CsBaInTe3 (No. 12) / DFT-LDA / E_form -1.04 eV atom⁻¹
Cd2GeS4 (I-4), (001) surface / r2SCAN meta-GGA / semilocal ionisation potential IP = E_vac − EV 6.09 eV / electron affinity (semilocal DFT) 3.91 eV